First-principles data

## hydroxylated wurtzite ZnO(0001), with 5.6 bridging OH per nm², surface Zn atom (bonded to 3 O, and to C of the adsorbate; 1.1 Å below the adsorbate-free surface's top heavy atom) beside intact adsorbed CO, coverage 0.92 per nm²
r2SCAN+rVV10 results
remark: the slab has an unscreened polarization field; a bond of the surface opens
shortest bond length Zn-O: 1.96 Å
longest bond length Zn-O: 2.05 Å
bond length Zn-C (to the adsorbate): 2.08 Å